Calculated properties

an O vacancy near the interface of SiO2 on the polar faces of Al0.25Ga0.75N, 1.0 Å into the amorphous SiO2 from interface 1, the metal face, (0001), of Al0.25Ga0.75N against SiO2 | DFT-r2SCAN (remark: one site in one model; one charge is only metastable; the same calculation in HSE06 missed its lab check) | Et − Ev (0/-2), Al₀.₂₅Ga₀.₇₅N: 3.35 eV
RuTi in No. 221, vacancy-assisted Zn migration, replacing titanium, with a titanium-site vacancy as its partner | DFT-r2SCAN | QTAIM (Bader) net atomic charge of Zn at the saddle point: 0.17 e | magnetic moment of Zn at the transition state: 0 μB | saddle-point relaxation volume: -2.6 Å³ | d_min(Zn-Ru) at the TS: 2.68 Å | d_min(Zn-Ti) at the TS: 2.97 Å
monoclinic HfO₂ in No. 14, Ba_Hf-Liᵢ associate, charge 0, spin 1/2, about C1 symmetry, nucleus: Hf with 7 O at 2.02 to 2.22 Å, 2.17 Å from the atom with the most spin | DD-PBE0 on HSE06 geometries (remark: this charge is never the stable one) | N↑ − N↓ in the atom's Voronoi cell: -0.005 electrons
Ga dangling bond (backed by three N) with added SH near the interface of Al2O3 on Al0.25Ga0.75N(0001), 0.8 Å inside Al₀.₂₅Ga₀.₇₅N from interface 1, Al₂O₃/Al₀.₂₅Ga₀.₇₅N on the (0001) Ga face | DFT-HSE06 (remark: one site in one model; shallow levels aren't counted; a lower structure may be missing; the passivant also bonds to other atoms; the passivant doesn't stay bonded at the defect; the defect moves or rebonds away from this site; a nearby site is lower; a lower state of another sort isn't counted; its depth differs with its charge) | charge state with minimum formation energy at the Al₀.₂₅Ga₀.₇₅N VBM: 2 e | q(EF = E_CBM), Al₀.₂₅Ga₀.₇₅N: 0.00 e
H₃PO₄(aq) + Sn(OH)₃(OSiF₃)(aq) → SiF₃(OP(O)(OH)₂)(aq) + Sn(OH)₄(aq), 1 M undissociated species in pure water, implicit solvent only | PBE0-D3(BJ)/SMD//B3LYP-D4 (remark: checked against only a few measurements) | reaction free energy at 25 °C: 24.7 kJ/mol
A-La₂O₃, Si_La-Oᵢ associate, net charge -1, at the O lattice position having 4 La atoms 2.37 to 2.45 Å away | DFT-r2SCAN (remark: such values missed their lab check) | O 1s XPS binding energy shift from the pristine host (initial-state approximation, one atom 5.2 Å away from the defect center): -0.31 eV
amorphous indium gallium zinc oxide with an atomic ratio of In:Ga:Zn = 1:3:6, Zn atom (neighbours O at 1.93, 1.98 and 2.04 Å; nearest metal Zn at 2.80 Å; 1.58 Å from the defect) at an O vacancy with one H 2.4 Å away (charge 0; as H on metal; the missing O was bonded to 1 Ga and 2 Zn; the metals nearest to the vacant site are Zn at 1.6 Å, Ga at 1.8 Å, Ga at 2.7 Å, Zn at 2.9 Å and Zn at 3.4 Å) | DFT-r2SCAN (remark: a learned potential made the glass; this form is never the stable one in HSE06) | local s spin magnetization inside the PAW sphere: 0.067 electrons | p-orbital spin population in the atom's PAW sphere: 0.058 electrons | d-projected spin population within the atomic PAW sphere: 0.000 electrons
InGaZnO₄ in No. 10, Al_Ga-V_Zn associate, cation-ordered structure, total magnetic moment 0 μB for q = 0 and 1 μB for q = -1, metastable configuration at q = 0 | DD-r2SCAN (remark: one charge is never the lowest (negative U); may be a broken-symmetry spin state; such values missed their lab check) | vertical transition energy for radiative electron capture, initial charge state 0: 1.16 eV | vertical photoionization energy for electron emission from charge state -1: 3.64 eV | vertical emission energy for radiative hole capture at charge state -1: 0.44 eV | vertical photoionisation energy for hole release from charge state 0: 2.93 eV
amorphous In-Zn oxide (In:Zn = 1:3), Zn atom (bonded to 4 O; 3.95 Å from the defect) at an O vacancy holding one H (charge +1; as H on metal; the missing O was bonded to 3 In and 1 Zn; nearest metals In at 2.0 Å, In at 2.3 Å, Zn at 2.6 Å, In at 2.7 Å and In at 3.6 Å) | HSE06 on r2SCAN geometries (remark: such values missed their lab check; a learned potential made the glass) | C_Q (e²qQ/h) of ⁶⁷Zn: 26.8 MHz
diamond (C), B_C-Mg_C associate, charge +1, spin 1, about C3v symmetry, nucleus: C with 4 C at 1.50 to 1.56 Å, 1.5 Å from the atom with the most spin, mean of 6 alike | PBEsol on HSE06 geometries | isotropic ¹³C hyperfine coupling constant: -3.99 MHz | dipolar ¹³C hyperfine coupling constant T (A∥ = a_iso + 2T): 1.49 MHz | N↑ − N↓ in the atom's Voronoi cell: 0.018 electrons
gaseous Mo(CO)4(PH3), name: tetracarbonyl(phosphine)molybdenum | binary-encounter-Bethe (BEB) theory on G0W0 levels//ωB97X-D3(BJ) (remark: not checked against measurements) | total EI cross section (8 eV): 0.119 Å² | total EI cross section (10 eV): 1.27 Å² | total EI cross section (12 eV): 2.37 Å² | total EI cross section (15 eV): 4.21 Å² | total EI cross section (20 eV): 9.03 Å² | total EI cross section (30 eV): 16.2 Å²
a shorted capacitor of wurtzite Zn0.67Mg0.33O (0001) between B-ended TiB2(0001) electrodes, 8 cation planes thick, ordered alloy with zigzag chains of the rarer cation, AlB2-type TiB2 strained to fit the film, abrupt single-domain model | RPBE on r2SCAN+rVV10 geometries (remark: not checked against measurements; the electrode is strained by up to 7.3%; an electrode reconstructed; carriers spilled into the film in r2SCAN+rVV10, so barriers and fields reflect a pinned band edge, not the interface) | electric field across the film thickness (negative when opposing the polarisation): 12.2 MV/cm